Q: What does r²SCAN give for an O atom (bonded to 2 Ga and 1 Zn; to 2 Ga and 2 Zn without the defect; 2.88 Å from the defect) at an O vacancy holding one H (charge +1; as H on metal; the missing O was bonded to 2 Ga and 1 Zn; nearest metals Ga at 1.8 Å, Zn at 2.2 Å, Ga at 2.8 Å, Ga at 3.1 Å and Ga at 3.3 Å) in amorphous Ga-Zn oxide (Ga:Zn = 2:1) (remark: not checked against measurements; a learned potential made the glass; without the cell's charged background, about 0.2 eV higher per unit of positive charge; with the core hole its sign may differ)?
A: The initial-state O 1s binding-energy shift (relative to its element's mean in the defect-free film) is -0.14 eV and the initial-state O 1s binding-energy shift (relative to the same atom without the defect) is -0.06 eV.

Task: estimate the r²SCAN result for an O atom (bonded to 1 Ga and 2 Zn; 3.65 Å from the defect) at interstitial H (charge +1; as a hydroxyl; nearest metals In at 2.6 Å, Zn at 2.7 Å, In at 2.8 Å, Ga at 3.0 Å and In at 3.1 Å) in amorphous InGaZnO4 of low density (5.53 g/cm³) (remark: not checked against measurements; a learned potential made the glass; without the cell's charged background, about 0.2 eV higher per unit of positive charge; with the core hole its sign may differ).
Answer: initial-state O 1s binding-energy shift (relative to its element's mean in the defect-free film) -0.11 eV and initial-state O 1s binding-energy shift (relative to the same atom without the defect) 0.00 eV

Task: estimate the r²SCAN result for an O atom (bonded to 1 In, 1 Ga and 1 Zn; 3.60 Å from the defect) at an O vacancy holding two H (charge 0; as two H on metals; the missing O was bonded to 1 In, 2 Ga and 1 Zn; nearest metals Zn at 1.9 Å, Ga at 2.0 Å, In at 2.2 Å, Ga at 3.0 Å and Ga at 3.2 Å) in a-InGaZnO (In:Ga:Zn = 1:2:1) (remark: not checked against measurements; a learned potential made the glass; includes a lasting rearrangement of the glass; with the core hole its sign may differ).
Answer: initial-state O 1s binding-energy shift (relative to its element's mean in the defect-free film) -0.25 eV and initial-state O 1s binding-energy shift (relative to the same atom without the defect) -0.07 eV

Q: What does r²SCAN give for an O atom (bonded to 2 In, 1 Ga and 1 Zn; 3.46 Å from the defect) at an O vacancy holding one H (charge +1; as H on metal; the missing O was bonded to 3 In and 1 Zn; nearest metals In at 1.9 Å, In at 2.2 Å, In at 2.3 Å, Ga at 3.5 Å and Zn at 3.5 Å) in a-InGaZnO (In:Ga:Zn = 2:1:1) (remark: not checked against measurements; a learned potential made the glass; includes a lasting rearrangement of the glass; without the cell's charged background, about 0.2 eV higher per unit of positive charge; with the core hole its sign may differ)?
A: The initial-state O 1s binding-energy shift (relative to its element's mean in the defect-free film) is 0.56 eV and the initial-state O 1s binding-energy shift (relative to the same atom without the defect) is -0.04 eV.

Q: What does r²SCAN give for an O atom (bonded to 2 Ga and 1 Zn; 3.10 Å from the defect) at an O vacancy (charge +2; the missing O was bonded to 1 In, 1 Ga and 2 Zn; nearest metals In at 2.4 Å, Zn at 2.5 Å, Zn at 2.8 Å, Ga at 3.0 Å and Ga at 3.3 Å) in a-InGaZnO (In:Ga:Zn = 1:3:2) (remark: not checked against measurements; a learned potential made the glass; without the cell's charged background, about 0.2 eV higher per unit of positive charge; with the core hole its sign may differ)?
A: The initial-state O 1s binding-energy shift (relative to its element's mean in the defect-free film) is 0.38 eV and the initial-state O 1s binding-energy shift (relative to the same atom without the defect) is -0.20 eV.

Task: estimate the r²SCAN result for an O atom (bonded to 2 Ga and 1 Zn; 2.36 Å from the defect) at an O vacancy holding one H (charge -1; as H on metal; the missing O was bonded to 3 Ga; nearest metals Ga at 1.5 Å, Ga at 1.6 Å, Ga at 2.1 Å, Ga at 2.7 Å and Ga at 3.4 Å) in amorphous In-Ga-Zn oxide (In:Ga:Zn = 1:4:1) (remark: not checked against measurements; a learned potential made the glass; metals trap two of the electrons, and in HSE06 such forms are almost never as stable as charge +1; without the cell's charged background, about 0.2 eV higher per unit of positive charge; with the core hole its sign may differ).
Answer: initial-state O 1s binding-energy shift (relative to its element's mean in the defect-free film) -0.75 eV and initial-state O 1s binding-energy shift (relative to the same atom without the defect) -0.08 eV

Task: estimate the r²SCAN result for an O atom (bonded to 3 In and 1 Zn; 3.56 Å from the defect) at interstitial H (charge -1; as a hydroxyl; nearest metals In at 2.6 Å, In at 2.7 Å, In at 2.7 Å, Zn at 2.8 Å and Ga at 2.9 Å) in a-InGaZnO (In:Ga:Zn = 5:1:6) (remark: not checked against measurements; a learned potential made the glass; metals trap two of the electrons, and in HSE06 such forms are almost never as stable as charge +1; includes a lasting rearrangement of the glass; without the cell's charged background, about 0.2 eV higher per unit of positive charge; with the core hole its sign may differ).
Answer: initial-state O 1s binding-energy shift (relative to its element's mean in the defect-free film) -0.01 eV and initial-state O 1s binding-energy shift (relative to the same atom without the defect) 0.03 eV

Task: estimate the r²SCAN result for an O atom (bonded to 2 In and 1 Ga; 2.77 Å from the defect) at interstitial H (charge -1; as a hydroxyl; nearest metals Zn at 2.3 Å, In at 2.5 Å, In at 2.8 Å, Zn at 2.8 Å and Ga at 3.1 Å) in a-InGaZnO (In:Ga:Zn = 1:1:2) (remark: not checked against measurements; a learned potential made the glass; it may ionize in a larger cell; metals trap two of the electrons, and in HSE06 such forms are almost never as stable as charge +1; includes a lasting rearrangement of the glass; without the cell's charged background, about 0.2 eV higher per unit of positive charge; with the core hole its sign may differ).
Answer: initial-state O 1s binding-energy shift (relative to its element's mean in the defect-free film) -0.15 eV and initial-state O 1s binding-energy shift (relative to the same atom without the defect) 0.12 eV

Q: What does r²SCAN give for an O atom (bonded to 1 Ga and 2 Zn; 3.28 Å from the defect) at interstitial H (charge +1; as a hydroxyl; nearest metals Zn at 2.3 Å, Ga at 2.4 Å, Ga at 2.8 Å, Zn at 3.0 Å and Zn at 3.1 Å) in a-Ga-Zn-O (cation ratio Ga:Zn = 1:2) (remark: not checked against measurements; a learned potential made the glass; includes a lasting rearrangement of the glass; without the cell's charged background, about 0.2 eV higher per unit of positive charge; with the core hole its sign may differ)?
A: The initial-state O 1s binding-energy shift (relative to its element's mean in the defect-free film) is -0.41 eV and the initial-state O 1s binding-energy shift (relative to the same atom without the defect) is 0.03 eV.

Task: estimate the r²SCAN result for an O atom (of a hydroxyl; neighbours Ga at 1.86 Å (which has 4 O), In at 2.31 Å (6 O), Zn at 2.39 Å (5 O); H at 0.973 Å; 0.97 Å from the defect) at interstitial H (charge +1; as a hydroxyl; nearest metals Ga at 2.4 Å, In at 2.5 Å, Zn at 2.8 Å, Ga at 2.9 Å and In at 3.4 Å) in amorphous In-Ga-Zn oxide (In:Ga:Zn = 2:2:1) (remark: not checked against measurements; a learned potential made the glass; without the cell's charged background, about 0.2 eV higher per unit of positive charge; with the core hole its sign may differ).
Answer: initial-state O 1s binding-energy shift (relative to its element's mean in the defect-free film) 1.07 eV and initial-state O 1s binding-energy shift (relative to the same atom without the defect) 1.86 eV

Task: estimate the r²SCAN result for an O atom (bonded to 2 In and 2 Zn; 3.24 Å from the defect) at an O vacancy (charge +2; the missing O was bonded to 2 In and 2 Zn; nearest metals In at 2.2 Å, Zn at 2.3 Å, Zn at 2.4 Å, In at 2.5 Å and In at 3.4 Å) in a-InGaZnO (In:Ga:Zn = 4:2:3) (remark: not checked against measurements; a learned potential made the glass; without the cell's charged background, about 0.2 eV higher per unit of positive charge; with the core hole its sign may differ).
Answer: initial-state O 1s binding-energy shift (relative to its element's mean in the defect-free film) 0.49 eV and initial-state O 1s binding-energy shift (relative to the same atom without the defect) 0.23 eV

Q: What does r²SCAN give for an O atom (bonded to 1 In, 1 Ga and 2 Zn; 3.17 Å from the defect) at an O vacancy holding one H (charge -1; as H on metal; the missing O was bonded to 1 In and 2 Zn; nearest metals Zn at 1.9 Å, Zn at 1.9 Å, In at 2.5 Å, Zn at 3.0 Å and Ga at 3.1 Å) in amorphous In-Ga-Zn oxide (In:Ga:Zn = 1:1:4) (remark: not checked against measurements; a learned potential made the glass; metals trap two of the electrons, and in HSE06 such forms are almost never as stable as charge +1; includes a lasting rearrangement of the glass; without the cell's charged background, about 0.2 eV higher per unit of positive charge; with the core hole its sign may differ)?
A: The initial-state O 1s binding-energy shift (relative to its element's mean in the defect-free film) is 0.86 eV and the initial-state O 1s binding-energy shift (relative to the same atom without the defect) is 0.12 eV.

Q: What does r²SCAN give for an O atom (bonded to 1 In, 1 Ga and 2 Zn; 3.02 Å from the defect) at an O vacancy holding one H (charge +1; as H on metal; the missing O was bonded to 1 Ga and 2 Zn; nearest metals Ga at 1.8 Å, Zn at 2.0 Å, Zn at 2.3 Å, Zn at 2.9 Å and Zn at 3.2 Å) in amorphous In-Ga-Zn oxide (In:Ga:Zn = 5:1:3) (remark: not checked against measurements; a learned potential made the glass; without the cell's charged background, about 0.2 eV higher per unit of positive charge; with the core hole its sign may differ)?
A: The initial-state O 1s binding-energy shift (relative to its element's mean in the defect-free film) is 0.12 eV and the initial-state O 1s binding-energy shift (relative to the same atom without the defect) is 0.21 eV.

Task: estimate the r²SCAN result for an O atom (bonded to 1 In and 3 Zn; 3.21 Å from the defect) at interstitial H (charge -1; as a hydroxyl; nearest metals Zn at 2.5 Å, Zn at 2.6 Å, In at 2.7 Å, In at 2.9 Å and Zn at 2.9 Å) in a-InGaZnO (In:Ga:Zn = 2:1:3) (remark: not checked against measurements; a learned potential made the glass; it may ionize in a larger cell; metals trap two of the electrons, and in HSE06 such forms are almost never as stable as charge +1; without the cell's charged background, about 0.2 eV higher per unit of positive charge; with the core hole its sign may differ).
Answer: initial-state O 1s binding-energy shift (relative to its element's mean in the defect-free film) -0.72 eV and initial-state O 1s binding-energy shift (relative to the same atom without the defect) 0.00 eV

Q: What does r²SCAN give for an O atom (bonded to 2 In and 1 Ga; 2.90 Å from the defect) at an O vacancy holding one H (charge +1; as H on metal; the missing O was bonded to 1 In, 1 Ga and 2 Zn; nearest metals Ga at 1.7 Å, In at 2.2 Å, Zn at 2.9 Å, Zn at 3.0 Å and Zn at 3.0 Å) in a-InGaZnO (In:Ga:Zn = 3:1:2) (remark: not checked against measurements; a learned potential made the glass; includes a lasting rearrangement of the glass; without the cell's charged background, about 0.2 eV higher per unit of positive charge; with the core hole its sign may differ)?
A: The initial-state O 1s binding-energy shift (relative to its element's mean in the defect-free film) is 0.34 eV and the initial-state O 1s binding-energy shift (relative to the same atom without the defect) is 0.14 eV.

Q: What does r²SCAN give for an O atom (bonded to 2 Ga and 2 Zn; 2.79 Å from the defect) at an O vacancy holding one H (charge -1; as H on metal; the missing O was bonded to 3 Ga; nearest metals Ga at 1.8 Å, Ga at 1.9 Å, Ga at 2.3 Å, Zn at 3.1 Å and Zn at 3.2 Å) in a-Ga-Zn-O (cation ratio Ga:Zn = 1:1) (remark: not checked against measurements; a learned potential made the glass; metals trap two of the electrons, and in HSE06 such forms are almost never as stable as charge +1; without the cell's charged background, about 0.2 eV higher per unit of positive charge; with the core hole its sign may differ)?
A: The initial-state O 1s binding-energy shift (relative to its element's mean in the defect-free film) is 0.44 eV and the initial-state O 1s binding-energy shift (relative to the same atom without the defect) is -0.27 eV.